Task: estimate the r²SCAN+rVV10 result for tetragonal Al7Ir4Ru8Cs2Ge3Si2 (I4/mmm).
Answer: bulk elastic modulus 72 GPa

Task: estimate the r²SCAN result for monoclinic Al3W (C2/m).
Answer: bulk elastic modulus 156 GPa

Q: What does r²SCAN give for KVO3 (Pbcn)?
A: The bulk elastic modulus is 29 GPa.
As measured, KVO3 (Pbcm) has a bulk modulus of 84.7 GPa (single crystal, linear P-V fit, diamond-anvil single-crystal XRD).

Q: What does r²SCAN give for tetragonal BeAgLiSiS4 (I-4)?
A: The bulk elastic modulus is 63 GPa.

Task: estimate the r²SCAN+rVV10 result for tetragonal AlBe3Cu3SiTe8 (P-4).
Answer: bulk elastic modulus 61 GPa

Task: estimate the r²SCAN result for Sr7SnN6 (Pbcn).
Answer: bulk elastic modulus 63 GPa

Q: What does r²SCAN give for W3Ni2N (P4132)?
A: The bulk elastic modulus is 327 GPa.

Task: estimate the r²SCAN result for monoclinic Sc2GdCs3O6 (C2/m).
Answer: bulk elastic modulus 95 GPa

Q: What does r²SCAN give for monoclinic ZrGaF7 (P21)?
A: The bulk elastic modulus is 70 GPa.

Task: estimate the r²SCAN result for tetragonal AlAgLa2B9 (I4/mmm).
Answer: bulk elastic modulus 141 GPa

Task: estimate the r²SCAN result for rhombohedral Pt2Ru3 (R-3m).
Answer: bulk elastic modulus 303 GPa

Q: What does r²SCAN give for monoclinic Zr4LuLa2S10 (C2/m)?
A: The bulk elastic modulus is 90 GPa.

Q: What does r²SCAN give for orthorhombic Fe11YSi (Imm2)?
A: The bulk elastic modulus is 129 GPa.

Task: estimate the r²SCAN+D4 result for rhombohedral Sb8Te3 (R-3m).
Answer: bulk elastic modulus 25 GPa

Q: What does r²SCAN give for orthorhombic CuKS (Pnma)?
A: The bulk elastic modulus is 19 GPa.

Task: estimate the r²SCAN result for NiRh8 (I4/mmm).
Answer: bulk elastic modulus 273 GPa

Q: What does PBEsol give for trigonal Hf5Li2B8 (P-3m1)?
A: The bulk elastic modulus is 97 GPa.

Q: What does r²SCAN give for ZrGe2 (I41/amd)?
A: The bulk elastic modulus is 117 GPa.

Q: What does r²SCAN give for orthorhombic Ni2As (Cmc21)?
A: The bulk elastic modulus is 168 GPa.

Task: estimate the r²SCAN result for FeAsP (P212121).
Answer: bulk elastic modulus 167 GPa

Task: estimate the r²SCAN result for trigonal Bi7Cs3O9Te3 (P-3).
Answer: bulk elastic modulus 19 GPa

Q: What does r²SCAN give for orthorhombic Ta8N13 (Pmm2)?
A: The bulk elastic modulus is 249 GPa.

Q: What does r²SCAN+D4 give for Hg3Bi2Sb2 (R-3m)?
A: The bulk elastic modulus is 27 GPa.

Task: estimate the PBEsol result for hexagonal Tc3C (P-6m2).
Answer: bulk elastic modulus 355 GPa